triclinic Ba2 Cr1 Hg1 O6 (P-1) by DFT-r2SCAN -> volume 18.4 Å³/atom
SrCa2RhIn (P4/mmm) by DFT-r2SCAN -> formation energy -0.36 eV/atom
orthorhombic C5H6O2 (P212121) by DFT-HSE06 -> computed least direct gap 3.85 eV, computed band gap with spin-orbit coupling 3.82 eV
rhombohedral Ca6 N2 Se3 (R-3c) by DFT-HSE06 -> computed band gap 2.67 eV
orthorhombic H5 Mn1 Zn2 (Imm2) by DFT-r2SCAN -> volume 7.9 Å³/atom
Ag5BiSe4 (Immm) by DFT-r2SCAN -> elastic constant (C11) 78.1 GPa, elastic constant (C12) 50.9 GPa, elastic constant (C13) 39.1 GPa, elastic constant (C22) 88.4 GPa, elastic constant (C23) 42.4 GPa, elastic constant (C33) 96.3 GPa
tetragonal Na2 Nb1 O4 Rb1 (I-42m) by DFT-r2SCAN -> mean electron effective mass 0.67 m_e
orthorhombic Co1 K1 S3 Zr1 (Cmcm) by DFT-r2SCAN -> formation energy -1.46 eV/atom